Relaxed structures from a DFT study of Si on Ga's site near the interface of SiO2 on the polar faces of GaN

They can include metastable forms and reference structures, such as a clean host or a free molecule. Learned potentials proposed many of the starting structures, and made any amorphous part.

A periodic cell (Ga78H6N75O73Si34, net moment 1 μB), relaxed in HSE06:
266
Lattice="11.4786 0 0 -0.4415 11.4701 0 0.483 -0.349 25.1699" pbc="T T T"
N 2.303 8.862 0.446
N 8.458 7.217 0.514
N 4.592 11.129 0.617
N 9.379 4.197 0.713
N 3.22 5.745 0.725
N 0.118 6.494 0.73
N 5.41 8.023 0.7
N 6.246 4.891 0.753
N 10.708 9.577 0.837
N 1.89 0.473 0.856
N 10.309 1.201 0.919
N 7.193 1.937 0.913
N 1.008 3.481 0.861
N 7.717 10.366 0.859
N 4.108 2.732 0.976
Ga 4.07 9.362 1.221
Ga 8.01 5.447 1.271
Ga 1.88 7.076 1.273
Ga 10.252 7.748 1.262
Ga 7.199 8.559 1.327
Ga 1.028 10.101 1.322
Ga 6.755 0.125 1.398
Ga 3.717 0.895 1.364
Ga 8.974 2.445 1.445
Ga 2.761 4.007 1.444
Ga 11.121 4.752 1.37
Ga 4.995 6.212 1.374
Ga 0.561 1.714 1.505
Ga 5.876 3.199 1.534
Ga 9.452 10.901 1.502
N 4.087 9.327 3.22
N 3.676 0.897 3.341
N 11.143 4.733 3.327
N 8.053 5.506 3.265
N 4.981 6.263 3.314
N 1.896 7.055 3.258
N 10.246 7.784 3.252
N 7.189 8.545 3.28
N 1.02 10.077 3.285
N 6.748 0.128 3.358
N 0.58 1.685 3.425
N 8.948 2.447 3.397
N 5.864 3.202 3.448
N 2.764 3.987 3.378
N 9.414 10.853 3.426
Ga 0.116 6.531 3.907
Ga 8.501 7.271 3.942
Ga 5.41 8.058 3.903
Ga 2.347 8.825 3.934
Ga 10.741 9.548 3.95
Ga 1.908 0.384 3.97
Ga 10.285 1.178 4.028
Ga 7.187 1.91 4.014
Ga 4.079 2.686 4.008
Ga 0.996 3.482 4.001
Ga 9.371 4.25 3.966
Ga 6.309 5.009 3.985
Ga 3.214 5.78 3.954
Ga 7.632 10.321 3.976
Ga 4.539 11.084 3.966
N 1.893 0.381 5.92
N 7.168 1.922 5.948
N 0.996 3.466 5.931
N 9.366 4.25 5.915
N 6.294 5.016 5.939
N 3.233 5.769 5.906
N 0.121 6.527 5.879
N 8.494 7.285 5.911
N 5.423 8.052 5.868
N 2.358 8.83 5.899
N 10.75 9.558 5.902
N 7.63 10.318 5.938
N 4.542 11.08 5.931
N 10.283 1.164 5.973
N 4.074 2.69 5.956
Ga 8.936 2.455 6.536
Ga 11.145 4.734 6.532
Ga 1.9 7.043 6.506
Ga 10.264 7.796 6.538
Ga 9.415 10.817 6.543
Ga 6.749 0.134 6.569
Ga 3.65 0.886 6.561
Ga 0.595 1.672 6.567
Ga 5.851 3.224 6.555
Ga 2.75 3.994 6.555
Ga 8.051 5.51 6.592
Ga 4.984 6.297 6.564
Ga 7.165 8.545 6.56
Ga 4.123 9.298 6.566
Ga 1.02 10.08 6.58
N 1.922 7.047 8.426
N 6.757 0.141 8.514
N 3.656 0.865 8.505
N 0.61 1.661 8.52
N 8.918 2.451 8.459
N 5.834 3.259 8.499
N 2.735 4.017 8.492
N 11.14 4.713 8.471
N 10.231 7.801 8.489
N 1.042 10.073 8.547
N 9.424 10.787 8.49
N 8.027 5.508 8.55
N 5.023 6.42 8.567
N 7.053 8.517 8.563
N 4.239 9.203 8.563
Ga 10.264 1.164 9.008
Ga 0.147 6.523 8.999
Ga 7.155 1.958 9.126
Ga 4.051 2.71 9.06
Ga 9.372 4.216 9.129
Ga 1.912 0.383 9.233
Ga 0.979 3.458 9.186
Ga 3.204 5.788 9.174
Ga 8.487 7.274 9.205
Si 5.448 8.039 9.197
Ga 2.366 8.778 9.181
Ga 10.76 9.535 9.212
Ga 7.652 10.348 9.16
Ga 4.559 11.09 9.165
Ga 6.267 5.008 9.251
N 10.228 1.179 10.879
N 3.98 2.752 10.937
N 0.215 6.518 10.859
N 5.503 8.021 10.967
N 7.123 1.966 11.063
N 9.352 4.205 11.061
N 3.219 5.761 11.081
N 2.382 8.796 11.078
N 7.734 10.374 11.087
N 4.535 11.139 11.088
N 0.891 3.424 11.199
N 6.211 4.955 11.242
N 8.506 7.269 11.165
N 10.788 9.484 11.239
N 1.926 0.399 11.273
Ga 11.101 4.842 11.597
Ga 6.773 0.162 11.672
Ga 3.757 1.025 11.708
Ga 0.432 1.561 11.695
Ga 8.917 2.409 11.654
Ga 5.71 3.114 11.718
Ga 10.346 7.596 11.662
Ga 9.536 10.903 11.663
Ga 2.713 3.993 11.776
Ga 8.015 5.447 11.766
Ga 1.897 7.02 11.769
Ga 7.239 8.623 11.807
Ga 4.131 9.326 11.827
Ga 4.907 6.29 11.894
Ga 1.116 10.014 11.91
O 10.617 6.043 13.045
O 10.97 0.338 13.159
O 4.876 2.069 13.196
H 2.723 3.932 13.304
H 1.67 6.902 13.28
O 6.704 -0.046 13.431
O 8.969 2.004 13.417
O 8.18 5.307 13.553
O 7.329 8.973 13.596
O 4.788 6.446 13.719
O 1.439 9.755 13.671
Si 9.835 0.925 14.232
Si 9.599 5.577 14.237
Si 7.064 10.39 14.35
O 8.521 11.099 14.702
Si 4.953 2.42 14.802
O 6.052 3.631 14.883
Si 2.369 9.486 14.944
O 10.138 4.251 14.959
O 3.122 8.058 14.961
O 3.52 10.639 14.992
Si 3.937 6.676 15.081
O 3.502 2.898 15.327
O 2.851 5.462 15.264
O 9.615 6.824 15.269
O 10.589 1.675 15.449
O 5.415 1.193 15.731
O 0.979 3.506 15.659
O 6.102 10.253 15.659
Si 10.894 3.2 15.918
Si 2.493 4.023 15.901
O 7.385 5.812 16.038
Si 4.737 11.074 15.967
Si 6.781 4.291 16.172
O 1.508 9.57 16.3
Si 8.521 6.927 16.441
O 4.811 6.75 16.491
O 7.904 3.269 16.706
O 8.18 8.501 16.666
O 10.482 9.86 16.865
O 5.634 4.423 17.311
O 10.353 3.337 17.457
O 2.606 4.143 17.485
Si 0.479 9.584 17.508
Si 9.006 9.634 17.494
O 4.283 10.791 17.494
O 8.09 10.953 17.689
Si 5.278 5.925 17.828
O 9.124 6.455 17.864
Si 8.828 3.187 18.041
O 0.519 8.162 18.306
O 0.894 10.787 18.53
O 6.607 6.418 18.67
O 8.588 1.805 18.823
Si 2.752 4.869 18.898
O 4.063 5.827 18.884
Si 4.894 -0.192 19.024
Si 8.014 0.309 18.999
O 9.367 9.19 19.015
O 8.364 4.349 19.082
Si 8.137 5.955 19.051
O 6.428 0.275 19.179
O 1.465 5.797 19.215
O 3.995 1.136 19.274
Si 0.988 7.294 19.594
O 2.926 3.644 19.919
O 4.036 10.034 20.006
Si 1.198 -0.144 20.055
O 2.261 8.045 20.243
O 1.65 1.397 20.269
Si 3.132 2.089 20.268
O 8.163 11.082 20.343
O 8.599 6.608 20.447
Si 9.437 10.098 20.36
O 10.705 11.085 20.494
O 11.228 7.128 20.648
Si 2.873 9.371 20.935
O 1.695 10.469 21.045
Si 9.763 7.357 21.288
O 9.474 8.941 21.474
O 3.957 2.188 21.654
O 5.347 0.048 22.352
O 3.243 8.926 22.462
Si 4.824 1.487 22.802
O 9.646 6.757 22.816
O 5.726 8.969 23.431
O 4.931 4.501 23.508
O 1.132 7.653 23.528
O 9.788 2.242 23.632
O 6.031 2.256 23.571
O 11.059 4.608 23.56
O 2.335 5.05 23.572
O 8.366 4.423 23.651
O 6.972 6.574 23.664
O 7.788 -0.241 23.828
O 1.118 1.186 23.752
O 4.273 6.926 23.821
O 8.317 8.642 23.844
Si 2.301 8.704 23.782
Ga 5.602 10.711 23.791
O 9.908 10.657 23.849
Ga 0.772 5.905 23.936
Si 8.527 7.056 23.942
O 1.665 10.206 23.882
O 3.693 1.054 23.951
Ga 6.604 4.011 23.968
Ga 10.853 0.898 24.112
Si 9.794 3.779 24.059
Si 3.781 5.395 24.099
Si 5.736 7.567 24.1
Si 2.317 0.284 24.267
Si 8.443 10.173 24.261
H 1.501 3.077 25.01
H 11.134 9.349 24.992
H 7.648 1.552 25.059
H 4.67 2.398 25.132

A periodic cell (Ga78H6N75O73Si34, charge -1), relaxed in HSE06:
266
Lattice="11.4786 0 0 -0.4415 11.4701 0 0.483 -0.349 25.1699" pbc="T T T"
N 2.301 8.861 0.438
N 8.456 7.216 0.509
N 4.59 11.127 0.609
N 9.377 4.195 0.702
N 6.245 4.889 0.742
N 3.219 5.743 0.715
N 0.116 6.492 0.72
N 5.409 8.022 0.69
N 1.888 0.472 0.848
N 10.707 9.575 0.828
N 7.716 10.365 0.849
N 10.308 1.2 0.909
N 7.192 1.935 0.902
N 1.006 3.479 0.851
N 4.106 2.73 0.966
Ga 4.069 9.36 1.219
Ga 8.009 5.444 1.269
Ga 1.878 7.073 1.27
Ga 10.252 7.747 1.261
Ga 7.197 8.558 1.326
Ga 1.027 10.1 1.321
Ga 6.753 0.124 1.396
Ga 3.715 0.893 1.362
Ga 8.972 2.444 1.442
Ga 2.76 4.005 1.439
Ga 11.119 4.75 1.367
Ga 4.994 6.21 1.369
Ga 0.56 1.714 1.502
Ga 5.874 3.196 1.528
Ga 9.451 10.9 1.497
N 1.895 7.054 3.248
N 10.245 7.782 3.243
N 4.086 9.325 3.209
N 6.746 0.126 3.348
N 3.675 0.895 3.332
N 11.142 4.731 3.318
N 8.053 5.504 3.254
N 4.981 6.26 3.303
N 7.188 8.543 3.271
N 1.02 10.075 3.277
N 0.578 1.684 3.416
N 8.947 2.446 3.387
N 5.862 3.2 3.436
N 2.762 3.984 3.367
N 9.414 10.852 3.415
Ga 0.115 6.53 3.908
Ga 8.501 7.268 3.94
Ga 5.408 8.056 3.903
Ga 2.348 8.822 3.935
Ga 10.74 9.546 3.949
Ga 1.907 0.382 3.969
Ga 10.284 1.177 4.027
Ga 7.185 1.909 4.013
Ga 4.079 2.684 4.007
Ga 0.995 3.48 4
Ga 9.37 4.248 3.966
Ga 6.309 5.006 3.984
Ga 3.212 5.777 3.951
Ga 7.632 10.32 3.974
Ga 4.538 11.08 3.967
N 1.891 0.38 5.909
N 7.166 1.921 5.939
N 4.074 2.688 5.947
N 0.994 3.464 5.923
N 9.365 4.249 5.908
N 6.295 5.012 5.928
N 3.23 5.766 5.893
N 0.121 6.525 5.871
N 8.495 7.281 5.9
N 5.423 8.049 5.855
N 2.36 8.828 5.89
N 10.749 9.555 5.892
N 7.63 10.318 5.924
N 4.54 11.075 5.922
N 10.281 1.163 5.964
Ga 8.934 2.453 6.539
Ga 11.144 4.733 6.535
Ga 1.901 7.042 6.509
Ga 10.264 7.794 6.542
Ga 9.414 10.815 6.545
Ga 6.747 0.131 6.569
Ga 3.649 0.882 6.564
Ga 0.593 1.67 6.57
Ga 5.85 3.222 6.56
Ga 2.749 3.992 6.557
Ga 8.049 5.51 6.597
Ga 4.982 6.292 6.563
Ga 7.166 8.543 6.557
Ga 4.126 9.292 6.58
Ga 1.021 10.077 6.581
N 1.923 7.045 8.419
N 6.756 0.139 8.5
N 3.651 0.862 8.495
N 0.604 1.661 8.515
N 8.915 2.452 8.455
N 5.832 3.257 8.496
N 2.732 4.013 8.486
N 11.138 4.713 8.467
N 8.025 5.507 8.548
N 5.019 6.404 8.541
N 10.232 7.799 8.485
N 7.064 8.516 8.536
N 1.044 10.072 8.533
N 9.425 10.786 8.482
N 4.249 9.191 8.557
Ga 10.258 1.162 9.011
Ga 0.152 6.525 9.005
Ga 7.15 1.952 9.131
Ga 4.049 2.705 9.064
Ga 9.369 4.216 9.135
Ga 1.909 0.377 9.229
Ga 0.977 3.457 9.19
Ga 3.206 5.789 9.175
Ga 8.483 7.276 9.214
Si 5.465 8.018 9.202
Ga 2.377 8.778 9.208
Ga 10.766 9.535 9.215
Ga 7.648 10.344 9.152
Ga 4.556 11.075 9.187
Ga 6.261 5.01 9.264
N 10.22 1.177 10.88
N 3.97 2.765 10.938
N 0.213 6.508 10.862
N 5.596 7.921 10.917
N 7.131 1.971 11.06
N 9.352 4.206 11.063
N 3.222 5.762 11.076
N 2.355 8.793 11.073
N 7.722 10.374 11.072
N 4.535 11.179 11.072
N 0.889 3.422 11.196
N 6.212 4.943 11.249
N 8.524 7.268 11.17
N 10.778 9.492 11.233
N 1.913 0.399 11.261
Ga 11.101 4.841 11.601
Ga 6.748 0.157 11.656
Ga 3.751 1.02 11.669
Ga 0.426 1.556 11.689
Ga 8.912 2.411 11.66
Ga 5.71 3.11 11.719
Ga 10.354 7.603 11.651
Ga 9.519 10.897 11.659
Ga 2.712 4.006 11.778
Ga 8.012 5.452 11.766
Ga 1.908 7.041 11.763
Ga 7.214 8.62 11.793
Ga 4.913 6.323 11.883
Ga 1.127 10.001 11.901
Ga 4.131 9.343 12.183
O 10.636 6.026 13.062
O 10.96 0.337 13.161
O 4.885 2.095 13.201
H 2.695 3.938 13.307
H 1.682 6.873 13.272
O 6.776 0.026 13.427
O 9.003 2.043 13.431
O 8.188 5.309 13.557
O 7.39 9.013 13.579
O 4.777 6.417 13.729
O 1.407 9.752 13.684
Si 9.842 0.938 14.239
Si 9.606 5.58 14.242
Si 7.083 10.418 14.334
O 8.528 11.127 14.747
Si 4.962 2.426 14.802
O 6.062 3.634 14.906
Si 2.357 9.482 14.943
O 10.129 4.268 15.006
O 3.104 8.052 15.023
O 3.479 10.659 15.046
Si 3.934 6.675 15.084
O 3.511 2.901 15.34
O 2.845 5.465 15.289
O 9.612 6.836 15.271
O 10.602 1.681 15.462
O 6.094 10.256 15.626
O 5.418 1.196 15.734
O 0.981 3.51 15.677
Si 10.898 3.203 15.935
Si 2.498 4.021 15.908
Si 4.738 11.076 15.965
O 7.391 5.807 16.058
Si 6.789 4.286 16.191
O 1.478 9.564 16.298
Si 8.523 6.93 16.444
O 4.82 6.739 16.497
O 7.912 3.264 16.73
O 8.167 8.5 16.68
O 10.46 9.877 16.887
O 5.648 4.418 17.34
O 10.365 3.328 17.482
O 2.614 4.13 17.497
Si 0.464 9.59 17.508
Si 8.983 9.64 17.505
O 4.329 10.791 17.508
O 8.059 10.953 17.715
Si 5.284 5.924 17.834
O 9.129 6.462 17.871
Si 8.839 3.186 18.059
O 0.5 8.171 18.319
O 0.893 10.79 18.531
O 6.61 6.42 18.685
O 8.597 1.809 18.852
Si 2.756 4.871 18.899
O 4.068 5.827 18.893
Si 4.901 -0.182 19.032
Si 8.009 0.318 19.027
O 9.345 9.19 19.028
O 8.376 4.354 19.097
Si 8.142 5.96 19.055
O 6.425 0.304 19.23
O 1.47 5.804 19.211
O 3.984 1.139 19.268
Si 0.987 7.298 19.592
O 2.921 3.652 19.932
O 4.036 10.042 20.012
Si 1.196 -0.14 20.053
O 2.259 8.052 20.241
O 1.644 1.402 20.27
Si 3.127 2.093 20.265
Si 9.435 10.098 20.369
O 8.163 11.084 20.368
O 8.603 6.613 20.453
O 10.703 11.087 20.493
O 11.234 7.12 20.656
Si 2.872 9.377 20.935
O 1.694 10.475 21.046
Si 9.77 7.356 21.292
O 9.49 8.941 21.481
O 3.957 2.183 21.648
O 5.345 0.042 22.352
O 3.24 8.927 22.461
Si 4.823 1.482 22.797
O 9.65 6.756 22.819
O 5.728 8.966 23.42
O 4.93 4.499 23.498
O 11.058 4.605 23.548
O 1.131 7.651 23.52
O 9.792 2.241 23.617
O 6.031 2.253 23.562
O 8.364 4.415 23.637
O 2.335 5.052 23.561
O 1.117 1.183 23.741
O 6.974 6.573 23.657
O 7.787 -0.243 23.817
O 4.275 6.923 23.81
O 8.316 8.643 23.835
Si 2.298 8.703 23.781
Ga 5.601 10.706 23.791
O 9.905 10.657 23.838
O 3.689 1.053 23.944
Ga 0.77 5.902 23.932
Si 8.527 7.058 23.941
O 1.66 10.205 23.875
Si 9.793 3.777 24.05
Ga 6.603 4.009 23.963
Ga 10.852 0.897 24.107
Si 3.781 5.394 24.091
Si 5.737 7.565 24.094
Si 2.315 0.283 24.262
Si 8.442 10.173 24.254
H 7.647 1.549 25.049
H 1.499 3.074 25
H 11.134 9.346 24.984
H 4.666 2.395 25.122
